DFT results

Task: estimate the DD-r2SCANH with spin-orbit coupling result for CsTlF3 [R-3].
Answer: calculated band gap 5.13 eV

Experiment gives K2CO3 (P21/c) a density of 2.4 g/cm³.
Q: What does r2SCAN give for K2CO3 [Pmmn]?
A: The density is 2.22 g/cm³ and the cohesive energy is 4.86 eV/atom.

Task: estimate the r2SCAN+rVV10 result for KCrBr3 [No. 9].
Answer: density 3.86 g/cm³, energy above competing phases 12 meV/atom and cohesive energy 3.20 eV/atom

Task: estimate the r2SCAN+rVV10 result for K4Sb2S7 [No. 42].
Answer: energy of formation -0.84 eV/atom

Task: estimate the r2SCAN result for Ta4C2N [P-3m1] (no spin).
Answer: calculated band gap 0.00 eV

Task: estimate the r2SCAN result for ZnMn2Se4 [No. 227].
Answer: energy of formation -0.77 eV/atom

Task: estimate the r2SCAN result for SrOs2B2 [I4/mmm].
Answer: volume 17.1 Å³/atom

Task: estimate the r2SCAN+rVV10 result for Cs2InAsI6 [No. 225].
Answer: density 4.75 g/cm³, energy above competing phases 98 meV/atom, cohesive energy 2.54 eV/atom and states at Fermi level 0.01 per eV per atom